Computed values

Within BEEF-vdW, SrVO3 (space group P21/m, No. 11) is found to have a magnetic moment of 0.20 μB/atom.